- InIr₂Tb₂ (space group C2/c, #15): r2SCAN meta-GGA volume 21.7 Å³ per atom
- Mn₂O₆WZn (space group R3, #146): r2SCAN meta-GGA volume 11.1 Å³ per atom